First-principles data

At the DLPNO-CCSD(T)/CBS//B3LYP-D4 plus ωB97M-V/SMD solvation level, the aqueous cleavage of the Si-C bond of SiF3-CH3 (a cluster model of a low-k organosilicate) by F⁻ (1 further explicit water, etchant at 1 mol/L, associative path) (remark: this method missed its lab check; with so few waters the separated reactants lie too high, so the etchant seems too reactive) shows an effective activation Gibbs energy at 25 °C (maximum rise above the lowest preceding minimum, reactants included) of 139.9 kJ mol⁻¹ and a base-10 logarithm of the per-bond Eyring rate in s⁻¹ at 25 °C and an etchant concentration of 1 mol L⁻¹ of -11.7. At the ωB97M(2)//PBE0-D3(BJ) level, the gas-phase reaction ZnCl2 + H2O → ZnCl(OH) + HCl (remark: not checked against measurements) shows a reaction enthalpy ΔHr at T = 298 K of 82.6 kJ mol⁻¹.